First-principles data

formula  space group  method  Im ε_inter at ħω = 3 eV  Im ε_inter at ħω = 5 eV
AsLa₂Pd₈  Amm2  r²SCAN  11  6.6